DFT results

ordered Ga0.2In0.8P0.4As0.6 (Imm2), +1% biaxial strain in the (001) plane; LDA; strain energy Es 1.399 meV per atom; average in-plane stress (tensile positive) 0.875 GPa
Fe1 Ga1 In1 Mn1 (Pmmm); optB88-vdW; magnetization M 1.18 μB/atom
O7 Si2 Sr1 Zr1 (C2); r²SCAN+D3(BJ); lowest ω_opt(Γ) (< 0 if imaginary) 57.71 cm⁻¹; direction-averaged optical dielectric constant 3.192; mean long-wavelength refractive index 1.786
bismuth niobate (C2/c), -1% biaxial strain in the (001) plane; HSE06+BSE; index of refraction n at a wavelength of 589 nm accounting for electron-hole attraction 2.647
Cu1 S3 Sn1 (R-3), -1.5% uniaxial strain along [0001]; rSCAN; electronic density of states near the Fermi level (within about 0.2 eV) 0.691 states/eV per atom
ordered Hf0.5Ti0.5Ru (Fm-3m), +1.2% biaxial strain in the (001) plane; PBEsol (remark: doubtful); ⟨vF⟩ 4.548 10⁵ m/s
SrV2O6 (C2/m); HLE17; calculated minimum vertical band gap 2.566 eV
D019 MoCo3 (P63/mmc); vdW-DF-C09; magnetization M 0.10 μB/atom